| Formula | Symmetry | Case | Theory | Remark | Result | observed |
|---|---|---|---|---|---|---|
| Ti6C5 | C2/m | - | r2SCAN | - | net magnetic moment μ 0.0 μB per atom | - |
| RhIr4 | I4/m | - | r2SCAN | - | V/N 14 Å^3/atom | - |
| titanite-type CaAlSiO4F | - | - | DD-RSH-CAM | - | calculated difference between the lowest direct and fundamental band gaps (E_dir − Eg) in DD-RSH-CAM 0.00 eV | - |
| Cd5Te4S | Imm2 | - | r2SCAN+rVV10 | - | elastic shear modulus 14 GPa; E 38 GPa | - |
| Sr3Al2As4 | C2/c | - | r2SCAN | - | elastic shear modulus 30 GPa; E 74 GPa | - |
| Co5Al6 | Immm | (101) face | r2SCAN | - | surface energy 2.3 J m-2 | - |
| Lu12Y11AgO24(O2)12 | Cm | - | HSEsol | - | D_calc 7.49 g/cm^3; E_compound − E_competing phases 42 meV per atom | - |
| Sc2MgGe2 | P4/mbm | (310) face | r2SCAN | - | vacuum work function 3.8 eV | - |
| NaCl-type lanthanum phosphide | - | (100) face | r2SCAN+rVV10 | - | vacuum work function 3.8 eV | - |
| Nb3Ni3C | Fd-3m | (110) face | r2SCAN | - | surface energy 2.5 J m-2 | - |
| B20 cobalt monosilicide | - | - | r2SCAN | - | D_calc 6.87 g/cm^3; E_compound − E_competing phases -104 meV per atom; cohesion energy 5.16 eV atom⁻¹; DOS at EF 0.14 per eV per atom | density 6.6 g/cm³ (cubic) |
| Zn3Se2S | Cc | - | the Wannier-Mott model (on r2SCAN's masses and permittivity) | by the Wannier-Mott model | calculated binding energy of the exciton associated with the optical gap 0.04 eV | - |
| diopside (CaMgSi2O6) | C2/c | - | DD-RSH-CAM | - | calculated difference between the lowest direct and fundamental band gaps (E_dir − Eg) in DD-RSH-CAM 0.00 eV | - |
| B2 ScCu | Pm-3m | (221) face | r2SCAN+rVV10 | - | surface energy 1.7 J m-2 | - |
| Pd2Ga | Pnma | - | r2SCAN | - | calculated bandgap energy 0.0 eV | - |
| Lu31BiO32(O2)16 | Cm | - | r2SCAN | - | V/N 12 Å^3/atom | - |